Compound; Space group; System; Functional; Remark; Mean electron effective mass [electron masses]
BaCaHfTiO₆; I4̄; -; LDA; -; 1.77
Al₄HfGeSi₂O₁₄; Cm; -; r2SCAN; -; 0.52
ScAlN2; P3m1; -1.2% uniaxial strain along [11-20]; GLLB-SC; -; 0.33
Cd₄Se₃Te; Cm; -; vdW-DF-cx; doubtful: the gap is so narrow that the bands may be inverted; 0.04
GaAl₃As₄; Cm; strained +3% in shear between [001] and [010]; LDA; -; 0.13
Al₂PAs; P3m1; strained +3.6% in shear between [0001] and [11̄00]; r2SCAN; doubtful; 0.36
HfSnSi₂O₈; Pm; (001) plane strained biaxially by +3%, remaining dimensions unchanged; AM05; -; 0.35
AlHf₂NbO₈; I4̄; -; r2SCAN; -; 1.54
Zr₃Si₅C₈; P3m1; -; RPBE; -; 0.88
MgZn5O6; C222; -3% uniaxial strain along [001]; PBEsol; -; 0.18
SnSiO₄; P2₁; under 3 GPa; RPBE+D3; -; 0.53
Al4Sb3P; P-43m; +2% uniaxial strain along [111]; GLLB-SC; doubtful; 0.30
alpha-Ga₄GeO₈; C2/m; -; PBE+D3(BJ); -; 0.26
Sc5Al3N8; R-3m; -; LDA; -; 0.31
Sc₄Al₃N₇; Immm; under biaxial strain of +1.2% in the (001) plane; PBEsol; -; 0.40
Ga₂TeSe; R3m; -; rVV10; doubtful: the gap is so narrow that the bands may be inverted; 0.17
TiSiO₄; P3̄m1; under 6 GPa; LDA; -; 1.15
Cu₂InScO₄; P2/m; -; LDA; -; 0.67
Ga₂AlN₃; P3m1; uniaxially strained by +1.5% along [112̄0]; PBE; -; 0.21
GeHf₂O₆; C2; -; PBE; -; 0.63
Sr₂LaNbO₆; I4/m; -; AM05; -; 0.86
CaMg₂Sb₂; P3̄m1; uniaxially strained by +2.4% along [11̄00], zero transverse strain; PBE; -; 0.30
AlInO3; R3c; -; revTPSS; -; 0.28
α-quartz GeO2; P3221; -; PBE; -; 0.42
WMoO₆; C2/m; -; SCAN; -; 0.26
calcio-olivine (Ca₂SiO₄); -; -; r2SCAN; -; 0.57
BaSrHfPbO₆; F4̄3m; lattice parameters set to BaSrHfTiO₆ values; PBE; doubtful; 0.42
TeBr₂; P4₂/mnm; under 2 GPa; r²SCAN+D4; -; 0.38
GeHfO₃; I4/m; -; PBE; -; 0.44
HfZrSi2O8; C2/m; -; r2SCAN; doubtful; 1.24
TiSnO₄; Pnc2; -; rSCAN; doubtful; 1.50
Zn₂SeTe; P3m1; -; LDA; -; 0.08